## NiEu₂RaO₅ in Immm
r2SCAN+U shifted to the HSE06 gap results
static refractive index n(0): 2.16
high-frequency relative permittivity: 4.67
index of refraction at 589 nm: 2.35
zero-frequency electronic birefringence Δn(0): 0.153
birefringence value (Δn) at λ = 589 nm: 0.286
E_onset (direct absorption, α = 1/μm): 2.59 eV

## HfAcKO₄ in I4mm
r2SCAN shifted to the HSE06 gap results
static refractive index n(0): 1.93
high-frequency relative permittivity: 3.74
index of refraction at 589 nm: 1.97
zero-frequency electronic birefringence Δn(0): 0.014
birefringence value (Δn) at λ = 589 nm: 0.013
V_d: 43

## Li4GaRh3O8 in R-3m
r2SCAN shifted to the HSE06 gap results
static refractive index n(0): 2.24
high-frequency relative permittivity: 5.03
index of refraction at 589 nm: 2.33
zero-frequency electronic birefringence Δn(0): 0.220
birefringence value (Δn) at λ = 589 nm: 0.252
V_d: 19

## K2Hg2IrO6 in C2/m
r2SCAN shifted to the HSE06 gap results
static refractive index n(0): 2.17
high-frequency relative permittivity: 4.73
index of refraction at 589 nm: 2.96
zero-frequency electronic birefringence Δn(0): 0.625
birefringence value (Δn) at λ = 589 nm: 1.953
E_onset (direct absorption, α = 1/μm): 2.11 eV

## C20H16Cl2N2O4Zn2 in P-1
r2SCAN+rVV10 shifted to the HSE06 gap results
static refractive index n(0): 1.78
high-frequency relative permittivity: 3.16
index of refraction at 589 nm: 1.82
zero-frequency electronic birefringence Δn(0): 0.324
birefringence value (Δn) at λ = 589 nm: 0.369
V_d: 23

## Cs2U3HfO12 in R-3m
r2SCAN shifted to the HSE06 gap results
static refractive index n(0): 1.97
high-frequency relative permittivity: 3.87
index of refraction at 589 nm: 2.02
zero-frequency electronic birefringence Δn(0): 0.000
birefringence value (Δn) at λ = 589 nm: 0.011
V_d: 23

## AgCs₂F₃ in C2/c
r2SCAN shifted to the HSE06 gap results
static refractive index n(0): 1.57
high-frequency relative permittivity: 2.45
index of refraction at 589 nm: 1.58
zero-frequency electronic birefringence Δn(0): 0.006
birefringence value (Δn) at λ = 589 nm: 0.007
V_d: 53

## YScO3 in Imma
r2SCAN shifted to the HSE06 gap results
static refractive index n(0): 2.01
high-frequency relative permittivity: 4.03
index of refraction at 589 nm: 2.04
zero-frequency electronic birefringence Δn(0): 0.053
birefringence value (Δn) at λ = 589 nm: 0.053
V_d: 40

## K2BaUTe4 in P2/m
r2SCAN+rVV10 shifted to the HSE06 gap results
static refractive index n(0): 2.32
high-frequency relative permittivity: 5.39
index of refraction at 589 nm: 2.58
zero-frequency electronic birefringence Δn(0): 0.189
birefringence value (Δn) at λ = 589 nm: 0.330
E_onset (direct absorption, α = 1/μm): 2.33 eV

## PdSrIO₆ in C2
r2SCAN shifted to the HSE06 gap results
static refractive index n(0): 2.06
high-frequency relative permittivity: 4.24
index of refraction at 589 nm: 2.19
zero-frequency electronic birefringence Δn(0): 0.266
birefringence value (Δn) at λ = 589 nm: 0.383
E_onset (direct absorption, α = 1/μm): 2.50 eV

## PuBiLi₂S₄ in P2/m
r2SCAN shifted to the HSE06 gap results
static refractive index n(0): 2.58
high-frequency relative permittivity: 6.66
index of refraction at 589 nm: 2.75
zero-frequency electronic birefringence Δn(0): 0.164
birefringence value (Δn) at λ = 589 nm: 0.209
E_onset (direct absorption, α = 1/μm): 2.57 eV

## HoSrRbBr₆ in P3̄1c
r2SCAN+rVV10 shifted to the HSE06 gap results
static refractive index n(0): 1.71
high-frequency relative permittivity: 2.91
index of refraction at 589 nm: 1.74
zero-frequency electronic birefringence Δn(0): 0.011
birefringence value (Δn) at λ = 589 nm: 0.012
V_d: 33